Y<sub>2</sub>O<sub>6</sub>Se (I4<sub>1</sub>/acd); r2SCAN; static dielectric constant 12.4
LaBaBS<sub>4</sub> (P2<sub>1</sub>/m); r2SCAN; static dielectric constant 21.4
Y3O3Se (R-3); r2SCAN; static dielectric constant 14.9
cadmium hypophosphite (C2/c); r2SCAN and r2SCAN+rVV10; static dielectric constant 5.7
NiCuP<sub>2</sub>O<sub>7</sub> (C2); r2SCAN+U and HSE06; static dielectric constant 11.5
InScAg<sub>2</sub>S<sub>4</sub> (I-4); r2SCAN; static dielectric constant 9.1
TiNa<sub>2</sub>Cl<sub>4</sub> (Pbam); r2SCAN+U and HSE06; static dielectric constant 6.3
antimony sulfobromide (Pnma); r2SCAN and r2SCAN+rVV10; static dielectric constant 98.9
AgBaF<sub>4</sub> (I4/mcm); r2SCAN and HSE06; static dielectric constant 7.3
BeK<sub>3</sub>F<sub>5</sub> (I4/mcm); r2SCAN; static dielectric constant 6.2
LiLaC<sub>2</sub>O<sub>6</sub> (C2/c); r2SCAN; static dielectric constant 9.3
InCo<sub>2</sub>Nb<sub>2</sub>Sb (I-42d); r2SCAN; static dielectric constant 35.2
MnBaPF (P4/nmm); r2SCAN and HSE06; static dielectric constant 12.2
TaCa<sub>2</sub>N<sub>3</sub> (Cmc2<sub>1</sub>); r2SCAN; static dielectric constant 10.5
HfGeS<sub>4</sub> (Cmc2<sub>1</sub>); r2SCAN and r2SCAN+rVV10; static dielectric constant 10.0
USrBa<sub>2</sub>O<sub>6</sub> (R-3); r2SCAN (remark: has imaginary modes); static dielectric constant 21.2
ZrHf<sub>7</sub>O<sub>16</sub> (P1); r2SCAN; static dielectric constant 22.1
CdHgS<sub>2</sub> (Pmn2<sub>1</sub>); r2SCAN and r2SCAN+rVV10; static dielectric constant 13.4
ZnF2 (Pbcn); r2SCAN; static dielectric constant 8.0
aluminum chloride (C2/m); r2SCAN and r2SCAN+rVV10; static dielectric constant 5.4
MgSnAsP (I212121); r2SCAN and r2SCAN+rVV10; static dielectric constant 11.3
TiScLa<sub>2</sub>O<sub>6</sub> (P2<sub>1</sub>/c); r2SCAN+U and HSE06; static dielectric constant 26.3
AuBF<sub>5</sub> (P4/n); r2SCAN and HSE06; static dielectric constant 6.3
Y4TiSi2O9F6 (Cmcm); r2SCAN; static dielectric constant 11.7
double perovskite barium manganese tungstate; PBEsol+U; static dielectric constant 34.8
K6MnS4 (P63mc); r2SCAN+rVV10 and HSE06; static dielectric constant 6.5
PdPbF<sub>4</sub> (I4/mcm); r2SCAN; static dielectric constant 12.7
Bi<sub>3</sub>Mg<sub>3</sub>La (R-3); r2SCAN and r2SCAN+rVV10; static dielectric constant 20.1
AuAgCs<sub>2</sub>Cl<sub>6</sub> (I4/mmm); r2SCAN and r2SCAN+rVV10; static dielectric constant 11.7
VO(SeO<sub>3</sub>)·H<sub>2</sub>O (P-1); r2SCAN+U+rVV10 and HSE06; static dielectric constant 10.4
MoOF (P3m1); r2SCAN+U+rVV10 and HSE06; static dielectric constant 7.8
Sr<sub>3</sub>Te<sub>4</sub>O<sub>11</sub> (P-1); r2SCAN; static dielectric constant 14.6